- La2InGe in No. 38: r2SCAN shear modulus 34.9 GPa, Young's modulus 87.2 GPa, Poisson ratio 0.25, density 6.44 g/cm³, hydrostatic bulk modulus 58.2 GPa, universal anisotropy index 0.47